Calculated properties

HSEsol predicts that Sc₂CS (P3m1) (biaxially strained by -2.25% in the (0001) plane) has a theoretical E_gap of 1.91 eV.
GW (G0W0 from PBE) predicts that MgZnSe2 (P-4m2) has a theoretical E_gap of 2.73 eV.
optB88-vdW predicts that TiNbSi2 (Immm) (-1.2% uniaxial strain along [010]) has a theoretical E_gap of 0.00 eV.
SCAN gives a sheet of C (+1.2% uniaxial strain in its plane, at right angles to a shortest lattice vector) (remark: doubtful: so small a gap may close between the k-points) a theoretical E_gap of 0.02 eV.
HSE06@PBE predicts that a free-standing 2D crystal of ZrPtS₄ has a theoretical E_gap of 1.47 eV.
HSE06 gives SnRuSe₄ (Cmmm) a theoretical E_gap of 0.00 eV.
PBEsol+D3(BJ) gives ordered Hf₀.₅Ti₀.₅C (Pmmn) a theoretical E_gap of 0.00 eV.
LDA gives Sr2NbZrS2O4 (I4/m) a theoretical E_gap of 0.00 eV.
Experiment gives AgI (P63mc) a band gap of 2.8 eV (wurtzite, 300 K). GFN1-xTB (tight binding) gives iodargyrite (silver iodide) (from an initial WZ structure) a theoretical E_gap of 2.67 eV.
HSE06@PBE predicts that ordered Mg₀.₅Cd₀.₅S (R3̄m) (uniaxial strain ε = -1.6% along [112̄0]) has a theoretical E_gap of 2.26 eV.
PW91 gives dihafnium sulfide (P6₃/mmc) (biaxially strained by +1.5% in the (112̄0) plane) a theoretical E_gap of 0.00 eV.
HSE06@PBE gives yttrium orthoaluminate (R3̄c) (biaxially strained by +0.75% in the (0001) plane) a theoretical E_gap of 6.98 eV.
PBEsol gives SiSn (P63mc) (remark: doubtful: the gap is so narrow that the bands may be crossed or inverted) a theoretical E_gap of 0.11 eV.
LDA predicts that lanthanum yttrium oxide (Cm) has a theoretical E_gap of 3.34 eV.
PBE+D3 predicts that BaCuSnO₄ (I4mm) has a theoretical E_gap of 0.00 eV.
PBE gives Pt₄Bi₇Sb (R3) (shear strain of +1.8% between the [11̄00] and [112̄0] directions) a theoretical E_gap of 0.00 eV.